First-principles data

Ga2AlAsP2 (No. 20) by r²SCAN → ω_max(Γ) of the simulation cell 438.3 1/cm, excess enthalpy over a mechanical mixture of I-4m2 Ga2AlP3 and I-4m2 Ga2AlAs3 7.516 meV atom⁻¹
CaPbGeO4 (No. 43) by SevenNet-0 (machine-learned potential) → ω_max(Γ) of the simulation cell 696.3 1/cm